Computed values

gaseous Mo(MeCp)(CO)2, name: dicarbonyl(methylcyclopentadienyl)molybdenum by binary-encounter-Bethe (BEB) theory on G0W0 levels//ωB97X-D3(BJ) (remark: not checked against measurements) => total electron-impact ionization cross section at 50 eV 26.3 Å², total electron-impact ionization cross section at 70 eV 27.8 Å², total electron-impact ionization cross section at 100 eV 27.1 Å², total electron-impact ionization cross section at 200 eV 21.7 Å², total electron-impact ionization cross section at 500 eV 12.8 Å², total electron-impact ionization cross section at 1000 eV 7.81 Å²
gaseous SnH2(iPr), name: dihydrido(isopropyl)tin by binary-encounter-Bethe (BEB) theory on G0W0 levels//ωB97X-D3(BJ) (remark: not checked against measurements) => total electron-impact ionization cross section at 50 eV 14.1 Å², total electron-impact ionization cross section at 70 eV 14.4 Å², total electron-impact ionization cross section at 100 eV 13.5 Å², total electron-impact ionization cross section at 200 eV 10.2 Å², total electron-impact ionization cross section at 500 eV 5.76 Å², total electron-impact ionization cross section at 1000 eV 3.44 Å²
gaseous Al(NMe3), name: (trimethylamine)aluminium by binary-encounter-Bethe (BEB) theory on G0W0 levels//ωB97X-D3(BJ) (remark: not checked against measurements) => total electron-impact ionization cross section at 50 eV 16.5 Å², total electron-impact ionization cross section at 70 eV 16.4 Å², total electron-impact ionization cross section at 100 eV 15.3 Å², total electron-impact ionization cross section at 200 eV 11.5 Å², total electron-impact ionization cross section at 500 eV 6.52 Å², total electron-impact ionization cross section at 1000 eV 3.90 Å²
gaseous Ta(NMe2), name: (dimethylamido)tantalum by binary-encounter-Bethe (BEB) theory on G0W0 levels//ωB97X-D3(BJ) (remark: not checked against measurements) => total electron-impact ionization cross section at 50 eV 16.2 Å², total electron-impact ionization cross section at 70 eV 16.3 Å², total electron-impact ionization cross section at 100 eV 15.3 Å², total electron-impact ionization cross section at 200 eV 11.7 Å², total electron-impact ionization cross section at 500 eV 6.67 Å², total electron-impact ionization cross section at 1000 eV 4.00 Å²
gaseous Cr(CO)5(N2), name: pentacarbonyl(dinitrogen)chromium by binary-encounter-Bethe (BEB) theory on Hartree-Fock orbitals with an ωB97M-V threshold (remark: not checked against measurements; its ionization threshold is unsure) => total electron-impact ionization cross section at 50 eV 15.7 Å², total electron-impact ionization cross section at 70 eV 18.0 Å², total electron-impact ionization cross section at 100 eV 18.8 Å², total electron-impact ionization cross section at 200 eV 16.5 Å², total electron-impact ionization cross section at 500 eV 10.5 Å², total electron-impact ionization cross section at 1000 eV 6.60 Å²
gaseous W(CO)4(py), name: tetracarbonyl(pyridine)tungsten by binary-encounter-Bethe (BEB) theory on G0W0 levels//ωB97X-D3(BJ) (remark: not checked against measurements) => total electron-impact ionization cross section at 50 eV 30.1 Å², total electron-impact ionization cross section at 70 eV 32.3 Å², total electron-impact ionization cross section at 100 eV 31.9 Å², total electron-impact ionization cross section at 200 eV 26.0 Å², total electron-impact ionization cross section at 500 eV 15.6 Å², total electron-impact ionization cross section at 1000 eV 9.55 Å²
gaseous TaMe, name: methyltantalum by binary-encounter-Bethe (BEB) theory on G0W0 levels//ωB97X-D3(BJ) (remark: not checked against measurements) => total electron-impact ionization cross section at 50 eV 11.1 Å², total electron-impact ionization cross section at 70 eV 10.9 Å², total electron-impact ionization cross section at 100 eV 10.1 Å², total electron-impact ionization cross section at 200 eV 7.51 Å², total electron-impact ionization cross section at 500 eV 4.23 Å², total electron-impact ionization cross section at 1000 eV 2.52 Å²
gaseous TaEtCl2, name: dichloro(ethyl)tantalum by binary-encounter-Bethe (BEB) theory on G0W0 levels//ωB97X-D3(BJ) (remark: not checked against measurements; a ground state's spin is unsure) => total electron-impact ionization cross section at 50 eV 18.1 Å², total electron-impact ionization cross section at 70 eV 18.6 Å², total electron-impact ionization cross section at 100 eV 17.8 Å², total electron-impact ionization cross section at 200 eV 13.7 Å², total electron-impact ionization cross section at 500 eV 7.87 Å², total electron-impact ionization cross section at 1000 eV 4.72 Å²
gaseous CrCpF, name: (cyclopentadienyl)fluorochromium by binary-encounter-Bethe (BEB) theory on G0W0 levels//ωB97X-D3(BJ) (remark: not checked against measurements) => total electron-impact ionization cross section at 50 eV 15.2 Å², total electron-impact ionization cross section at 70 eV 16.4 Å², total electron-impact ionization cross section at 100 eV 16.4 Å², total electron-impact ionization cross section at 200 eV 13.6 Å², total electron-impact ionization cross section at 500 eV 8.38 Å², total electron-impact ionization cross section at 1000 eV 5.18 Å²
gaseous Cr(CO)4(NCMe), name: (acetonitrile)tetracarbonylchromium by binary-encounter-Bethe (BEB) theory on G0W0 levels//ωB97X-D3(BJ) (remark: not checked against measurements) => total electron-impact ionization cross section at 50 eV 21.7 Å², total electron-impact ionization cross section at 70 eV 23.8 Å², total electron-impact ionization cross section at 100 eV 24.0 Å², total electron-impact ionization cross section at 200 eV 20.3 Å², total electron-impact ionization cross section at 500 eV 12.6 Å², total electron-impact ionization cross section at 1000 eV 7.81 Å²
gaseous Cu(nacnac)(OH2), name: aqua(N,N'-dimethyl-2,4-pentanediiminato)copper by binary-encounter-Bethe (BEB) theory on Hartree-Fock orbitals with an ωB97M-V threshold (remark: not checked against measurements) => total electron-impact ionization cross section at 50 eV 24.2 Å², total electron-impact ionization cross section at 70 eV 26.3 Å², total electron-impact ionization cross section at 100 eV 26.4 Å², total electron-impact ionization cross section at 200 eV 22.2 Å², total electron-impact ionization cross section at 500 eV 13.9 Å², total electron-impact ionization cross section at 1000 eV 8.65 Å²
gaseous Mn(allyl), name: (allyl)manganese by binary-encounter-Bethe (BEB) theory on G0W0 levels//ωB97X-D3(BJ) (remark: not checked against measurements) => total electron-impact ionization cross section at 50 eV 11.9 Å², total electron-impact ionization cross section at 70 eV 12.4 Å², total electron-impact ionization cross section at 100 eV 12.0 Å², total electron-impact ionization cross section at 200 eV 9.66 Å², total electron-impact ionization cross section at 500 eV 5.83 Å², total electron-impact ionization cross section at 1000 eV 3.59 Å²
gaseous HfCpF2, name: (cyclopentadienyl)difluorohafnium by binary-encounter-Bethe (BEB) theory on G0W0 levels//ωB97X-D3(BJ) (remark: not checked against measurements) => total electron-impact ionization cross section at 50 eV 16.6 Å², total electron-impact ionization cross section at 70 eV 17.9 Å², total electron-impact ionization cross section at 100 eV 17.7 Å², total electron-impact ionization cross section at 200 eV 14.6 Å², total electron-impact ionization cross section at 500 eV 8.83 Å², total electron-impact ionization cross section at 1000 eV 5.43 Å²
gaseous SiMe2(OH), name: hydroxodimethylsilicon by binary-encounter-Bethe (BEB) theory on G0W0 levels//ωB97X-D3(BJ) (remark: not checked against measurements) => total electron-impact ionization cross section at 50 eV 11.3 Å², total electron-impact ionization cross section at 70 eV 11.9 Å², total electron-impact ionization cross section at 100 eV 11.5 Å², total electron-impact ionization cross section at 200 eV 9.01 Å², total electron-impact ionization cross section at 500 eV 5.25 Å², total electron-impact ionization cross section at 1000 eV 3.17 Å²
gaseous SnCl(NMe2)2, name: chlorobis(dimethylamido)tin by binary-encounter-Bethe (BEB) theory on G0W0 levels//ωB97X-D3(BJ) (remark: not checked against measurements) => total electron-impact ionization cross section at 50 eV 24.3 Å², total electron-impact ionization cross section at 70 eV 25.3 Å², total electron-impact ionization cross section at 100 eV 24.2 Å², total electron-impact ionization cross section at 200 eV 18.8 Å², total electron-impact ionization cross section at 500 eV 10.8 Å², total electron-impact ionization cross section at 1000 eV 6.50 Å²
gaseous Te(NEtMe)2, name: bis(ethylmethylamido)tellurium by binary-encounter-Bethe (BEB) theory on G0W0 levels//ωB97X-D3(BJ) (remark: not checked against measurements) => total electron-impact ionization cross section at 50 eV 27.9 Å², total electron-impact ionization cross section at 70 eV 28.9 Å², total electron-impact ionization cross section at 100 eV 27.7 Å², total electron-impact ionization cross section at 200 eV 21.5 Å², total electron-impact ionization cross section at 500 eV 12.4 Å², total electron-impact ionization cross section at 1000 eV 7.43 Å²
gaseous TiCp2Cl, name: chlorobis(cyclopentadienyl)titanium by binary-encounter-Bethe (BEB) theory on G0W0 levels//ωB97X-D3(BJ) (remark: not checked against measurements) => total electron-impact ionization cross section at 50 eV 30.3 Å², total electron-impact ionization cross section at 70 eV 31.7 Å², total electron-impact ionization cross section at 100 eV 30.6 Å², total electron-impact ionization cross section at 200 eV 24.0 Å², total electron-impact ionization cross section at 500 eV 14.0 Å², total electron-impact ionization cross section at 1000 eV 8.48 Å²